According to r²SCAN, ordered Ga0.5Al0.5P(11-20) surface [#156] (3.8 Å slab) has a surface energy of 0.7 J/m².
According to optB88-vdW, the (100) surface of T′-La2CuO4 [I4/mmm] (7.9 Å film) (remark: doubtful: it includes the strain energy of another functional's geometry) has a surface energy of 1.2 J/m².
At the PET-MAD-S 1.6 (machine-learned potential) level, MgCuAs(001) surface [#129] (18.7 Å slab) shows a surface energy of 0.7 J/m².
At the PBEsol level, VCoSi(100) surface [#62] (8.8 Å slab) shows a surface energy of 3.5 J/m².
According to r²SCAN, B2 CoTi(110) surface [#221] (4.2 Å slab) (remark: doubtful: it includes the strain energy of another functional's geometry) has a surface energy of 2.2 J/m².
At the PBEsol level, the (001) surface of YNbO4 [P2/c] (7.9 Å film) shows a surface energy of 1.0 J/m².
At the PBEsol level, NaSb(001) surface [#14] (5.6 Å slab) (remark: doubtful: it includes the strain energy of another functional's geometry) shows a surface energy of 0.3 J/m².
At the rev-vdW-DF2 level, Hf2W2N5(010) surface [#12] (6.4 Å slab) (remark: doubtful: it includes the strain energy of another functional's geometry) shows a surface energy of 1.7 J/m².
According to PBEsol, Pd3P(010) surface [#62] (3.7 Å slab) has a surface energy of 1.6 J/m².
According to PBEsol, HfSiC2(11-20) surface [#156] (5.0 Å slab) has a surface energy of 1.9 J/m².
At the PBE level, the (100) surface of LaNiAlSb [Pmn21] (4.2 Å film) shows a surface energy of 0.8 J/m².
According to PBEsol, RuGeO4(010) surface [#65] (9.5 Å slab) has a surface energy of 1.5 J/m².
At the PBEsol level, Si3CGe2(11-20) surface [#156] (5.5 Å slab) shows a surface energy of 0.8 J/m².
When ZrO2 (tetragonal, P42/nmc) is measured, the mean surface energy is 0.9 J/m² (nanostructure, surface enthalpy, nanocrystalline samples, area from XRD crystallite size, oxide melt solution calorimetry). According to PET-OMAD-S (machine-learned potential), tetragonal ZrO2(100) surface (5.4 Å slab) has a surface energy of 1.8 J/m².
According to PBEsol, TaWSi4(100) surface [#65] (6.9 Å slab) has a surface energy of 2.5 J/m².
At the PBE level, ordered Si1.5Ge0.5C(100) surface [#119] (9.8 Å slab) (remark: doubtful: it includes the strain energy of another functional's geometry) shows a surface energy of 1.0 J/m².
According to r²SCAN, TiNbC2(110) surface [#123] (11.0 Å slab) has a surface energy of 1.6 J/m².
At the PBE level, the (11-20) surface of CdZnSe2 [P3m1] (8.1 Å film) (remark: doubtful: it includes the strain energy of another functional's geometry) shows a surface energy of 0.2 J/m².
At the PET-OMAD-S (machine-learned potential) level, the (11-20) surface of Sn2SeTe [R-3m] (6.6 Å film) shows a surface energy of 0.5 J/m².
At the PBE level, B1 PbTe(001) surface (16.1 Å slab) (remark: doubtful: it includes the strain energy of another functional's geometry) shows a surface energy of 0.2 J/m².
According to PBE, w-InN(11-20) surface (9.0 Å slab) has a surface energy of 1.3 J/m².
According to LDA, the (10-10) surface of Co2AlPb2 [P-3m1] (10.4 Å film) has a surface energy of 1.7 J/m².
At the rev-vdW-DF2+U level, TiIrO4(100) surface [#65] (9.6 Å slab) (remark: doubtful: it includes the strain energy of another functional's geometry) shows a surface energy of 1.7 J/m².
At the PBE level, MnCoB2(100) surface [#31] (6.0 Å slab) shows a surface energy of 2.9 J/m².
According to MACE-MPA-0 (machine-learned potential), the (11-20) surface of NiAs-type CrSb [P63/mmc] (5.9 Å film) has a surface energy of 1.0 J/m².
At the PBEsol level, PtCoO2(11-20) surface [#166] (5.6 Å slab) shows a surface energy of 1.9 J/m².
At the PBE+D3(BJ) level, CaCdAsBr(11-20) surface [#187] (7.2 Å slab) shows a surface energy of 0.2 J/m².
According to PW91, the (10-10) surface of AuFeTe2 [P-3m1] (3.6 Å film) (remark: doubtful: it includes the strain energy of another functional's geometry) has a surface energy of 0.6 J/m².
At the PBE level, wurtzite ZnO(10-10) surface [#186] (11.4 Å slab) shows a surface energy of 0.9 J/m².
At the r²SCAN level, the (110) surface of Hf2VRh [P4/mmm] (9.1 Å film) (remark: doubtful: it includes the strain energy of another functional's geometry) shows a surface energy of 2.1 J/m².
According to LDA, BaSnS2(010) surface [#14] (17.8 Å slab) has a surface energy of 0.3 J/m².
At the PET-OMat-S (machine-learned potential) level, beta-Sn3N4(0001) surface (6.9 Å slab) shows a surface energy of 1.3 J/m².